DFT results

Compound & Symmetry & System & Theory & Remark & Result & experiment \\
\hline
Sc$_3$Ni$_2$Ga (1 1 0) & P4/mmm & 4.5 Å film & HSE06 & - & theoretical band gap 0.00 eV & - \\
ordered PtGe$_{0.5}$Si$_{0.5}$ & Pmc2$_1$ & neutral Pt vacancy (site 1 of 4), 32-atom cell & HSE06 & - & density of states within about 0.4 eV of the Fermi level 0.212 states/eV per atom & - \\
AgAl & R$\bar{3}$m & Ga incorporated on the Al sublattice (next to 3 Ag and 9 Al), 1 in 16 & LDA & - & density of states within about 0.4 eV of the Fermi level 0.279 states/eV per atom & - \\
Al$_2$Te$_3$ & Cc & - & HSE06 & - & theoretical widest gap near the Fermi level 2.219 eV; theoretical gap between filled and empty levels 2.219 eV & Al2Te3 (phase not stated): band gap 2.5 eV \\
ordered Mg$_2$Si$_{0.5}$Ge$_{0.5}$Se$_4$ & F$\bar{4}$3m & - & HSE06 & doubtful & hole mass (harmonic mean over directions) 0.242 m_e & - \\
ordered SnSTe$_{0.5}$Se$_{0.5}$ & Pmc2$_1$ & - & LDA & - & volume 24.6 Å³/atom & - \\
Sc5AlN6 & Cmmm & neutral Sc vacancy (site 2 of 3), 24-atom cell & r²SCAN & doubtful: the moment doesn't fit the electron count, so bands are partly filled on this k-mesh & net spin moment of the cell 1.657 μB; largest spin moment on one atom 0.322 μB & - \\
CaAg$_2$TeSe$_4$ & Imma & neutral Ag vacancy (site 1 of 2), 32-atom cell & r²SCAN & - & mean outward shift of the defect site's first shell of neighbours -0.018 Å; largest shift of a host atom 0.211 Å & - \\